Computed values

At the r2SCAN meta-GGA level, a-(TiO₂)₀.₄₄(La₂O₃)₀.₁₉(ZrO₂)₀.₃₆₉ (remark: a learned potential made the glass) shows a dielectric constant κ (static) of 24.0.
According to r2SCAN meta-GGA, a-Al₀.₆₁B₀.₃₉O₁.₀₃₆N₀.₃₀₉ (remark: a learned potential made the glass) has a dielectric constant κ (static) of 7.15.
At the r2SCAN with HSE06's shift level, a-Sb₃₃Se₆₇ (remark: a learned potential made the glass; this method failed a lab check: Tauc gap, between like materials) shows a theoretical Tauc gap energy ET of 1.28 eV.
According to r2SCAN with HSE06's shift, a-Hf₀.₅₃Zr₀.₄₇O₁.₀₂₁N₀.₆₅₃ (remark: a learned potential made the glass) has a theoretical Tauc gap energy ET of 3.28 eV and a refractive index at 633 nm of 2.453.
According to r2SCAN+rVV10, a-As₁₂Te₈₈ (remark: a learned potential made the glass) has a mass density ρm of 5.657 g/cm3, an E-modulus of 18.8 GPa, a mean coordination number of 2.32, an average bond length d_avg of 2.791 Å and a formation energy relative to the pure elements of 0.127 eV atom⁻¹.
According to r2SCAN+rVV10, amorphous Nb72Ba28 oxide (remark: a learned potential made the glass) has a mass density ρm of 4.693 g/cm3, an E-modulus of 53.0 GPa, a mean cationic coordination number ⟨CN⟩ of 6.18, an average bond length d_avg of 2.269 Å and a formation energy relative to the pure elements of -3.02 eV atom⁻¹.
At the r2SCAN with HSE06's shift level, a-Ge₅Si₅Te₉₀ (remark: a learned potential made the glass) shows a refractive index at 1550 nm of 4.565.
According to r2SCAN+rVV10, a-Si₃₈C₁₁N₂₇H₂₄ (at.%, 2.202 g/cc) (remark: a learned potential made the glass) has an E-modulus of 123 GPa, an average bond length d_avg of 1.822 Å, a formation energy relative to the pure elements of -0.469 eV atom⁻¹ and a hydrostatic pressure P of -2.6 GPa.
According to r2SCAN with HSE06's shift, amorphous Si85Ba15 oxynitride with 52% N (remark: a learned potential made the glass) has a theoretical Tauc gap energy ET of 4.93 eV and a refractive index at 633 nm of 1.755.
According to r2SCAN with HSE06's shift, amorphous Sb40Ge30Te30 (remark: a learned potential made the glass) has a refractive index at 1550 nm of 5.583.
At the r2SCAN with HSE06's shift level, a-(In₂O₃)₀.₂₃₉(Al₂O₃)₀.₂₁(SnO₂)₀.₃₁₉(ZnO)₀.₂₃₂ (remark: a learned potential made the glass) shows a refractive index at 633 nm of 1.961.
According to r2SCAN+rVV10, amorphous Ge34As21Se45 (remark: a learned potential made the glass) has a mass density ρm of 4.544 g/cm3, an E-modulus of 22.8 GPa, a mean coordination number of 2.88, an average bond length d_avg of 2.437 Å and a formation energy relative to the pure elements of -0.0939 eV atom⁻¹.
According to r2SCAN+rVV10, amorphous Ge50Ta50 oxide (remark: a learned potential made the glass) has a mass density ρm of 5.813 g/cm3, an E-modulus of 75.6 GPa, a mean cationic coordination number ⟨CN⟩ of 4.86, an average bond length d_avg of 1.867 Å and a formation energy relative to the pure elements of -2.41 eV atom⁻¹.
At the r2SCAN+rVV10 level, a-Si₅₅H₄₅ (at.%, 1.691 g/cc) (remark: a learned potential made the glass) shows an E-modulus of 41.7 GPa, a mean coordination number of 3.99, an average bond length d_avg of 2.353 Å, a formation energy relative to the pure elements of 0.160 eV atom⁻¹ and a hydrostatic pressure P of 0.056 GPa.
According to r2SCAN with HSE06's shift, amorphous Ti43Pb35Hf12Nb10 oxide (remark: a learned potential made the glass) has a theoretical Tauc gap energy ET of 3.75 eV and a refractive index at 633 nm of 2.312.
At the r2SCAN+rVV10 level, a-Si₂₀C₆₄N₁₁H₅ (at.%, 2.029 g/cc) (remark: a learned potential made the glass) shows an E-modulus of 140 GPa, a mean coordination number of 3.17, an average bond length d_avg of 1.645 Å, a formation energy relative to the pure elements of 0.275 eV atom⁻¹ and a hydrostatic pressure P of -2.9 GPa.